We ran r²SCAN+rVV10 on P21/m MoTe2(001) on I41/amd LuVO4(100), fit 2 and found that its minimum distance across the interface d_min is 3.03 angstrom and its interface dipole barrier is -0.178 eV.
We ran r²SCAN+rVV10 with HSE06 band edges on the tetragonal AgGaS2(101)/tetragonal BaTiO3(110) heterojunction, coincidence cell 2 and found that its Ev(AgGaS2) - Ev(BaTiO3) is 1.36 eV and its Ec(AgGaS2) - Ec(BaTiO3) is 0.345 eV.
When a hexagonal NbAu2(10-10)/trigonal SrMg2N2(0001) Schottky contact is calculated with r²SCAN+rVV10 with HSE06 band edges (remark: this method failed a lab check: a barrier's change between two metals on one substrate), the n-type Schottky barrier height is 0.580 eV and the p-type Schottky barrier height is 2.37 eV.
We ran r²SCAN+rVV10 on rhombohedral BiFeO3(11-20)/α-SrTa2O6(100) and found that its work per unit area to separate the interface into two free surfaces is 2.29 J m-2, its minimum distance across the interface d_min is 1.92 angstrom and its interface dipole barrier is 0.415 eV.